{"formula": "MnRh3Pt12", "sg": "P4/mmm", "xc": "r2SCAN", "dNN(Rh–Pt) [Å]": 2.75, "dNN(Mn–Pt) [Å]": 2.76, "nearest-neighbour spacing d(Pt–Pt) [Å]": 2.76}
{"formula": "Na5Bi(P2O7)2", "sg": "P-1", "xc": "r2SCAN", "dNN(P–O) [Å]": 1.50, "dNN(Bi–O) [Å]": 2.20, "dNN(Na–O) [Å]": 2.28}
{"formula": "SrCrF5", "sg": "P2_1/c", "xc": "r2SCAN+U", "dNN(Cr–F) [Å]": 1.86, "dNN(Sr–F) [Å]": 2.37}
{"formula": "Cu2As2Se5", "sg": "C2/m", "xc": "r2SCAN+rVV10", "dNN(As–Se) [Å]": 2.39, "dNN(Cu–Se) [Å]": 2.41}
{"formula": "Co2Te", "sg": "Cmcm", "xc": "r2SCAN+rVV10", "nearest-neighbour spacing d(Co–Co) [Å]": 2.33, "dNN(Co–Te) [Å]": 2.55}
{"formula": "NiBr3", "sg": "R-3", "xc": "r2SCAN+U+rVV10", "dNN(Ni–Br) [Å]": 2.47}
{"formula": "Sr2Au6ZnSi", "sg": "R-3m", "xc": "r2SCAN", "dNN(Au–Si) [Å]": 2.43, "dNN(Au–Zn) [Å]": 2.54, "dNN(Sr–Au) [Å]": 3.46}
{"formula": "Ba2Sr3Al5Ge", "sg": "P-6m2", "xc": "r2SCAN", "nearest-neighbour spacing d(Al–Al) [Å]": 2.68, "dNN(Sr–Al) [Å]": 3.38, "dNN(Sr–Ge) [Å]": 3.38, "dNN(Ba–Al) [Å]": 3.62}
{"formula": "Ba3Pt2Ga9", "sg": "Immm", "xc": "r2SCAN", "dNN(Pt–Ga) [Å]": 2.53, "nearest-neighbour spacing d(Ga–Ga) [Å]": 2.67, "dNN(Ba–Ga) [Å]": 3.32}
{"formula": "Eu3Ga2", "sg": "C2/c", "xc": "r2SCAN", "nearest-neighbour spacing d(Ga–Ga) [Å]": 2.53, "dNN(Eu–Ga) [Å]": 3.12}
{"formula": "LaMgSi2", "sg": "I4_1/amd", "xc": "r2SCAN", "nearest-neighbour spacing d(Si–Si) [Å]": 2.33, "dNN(Mg–Si) [Å]": 2.80, "dNN(La–Si) [Å]": 3.16}
{"formula": "Ca2Au3Al", "sg": "Fmmm", "xc": "r2SCAN", "dNN(Au–Al) [Å]": 2.50, "dNN(Ca–Au) [Å]": 3.16}